DFT results

[r²SCAN] Si15C12N4 [I-43m]: crystal density = 3.21 g/cm³, formation energy ΔE_cp relative to the most competing phases = 47 meV per atom, cohesive energy E_c = 6.30 eV/atom
[r²SCAN+U+rVV10] LiCuO2 [I41/amd], (001)-oriented surface: IP = 6.60 eV